DFT results

Q: What does r2SCAN+rVV10 give for a Cl_O center (site 3 of 3) in KLaO6Ti2 (P4/mmm) (1-in-24 replacement) (remark: doubtful: it includes the strain energy of another functional's geometry)?
A: The substitutional energy is 3.5 eV.

Q: What does DFT-r2SCAN give for Sn substituting for Ga (site 2 of 2) in VGa3 (I4/mmm) (1 in 27)?
A: The substitutional energy is 1.3 eV.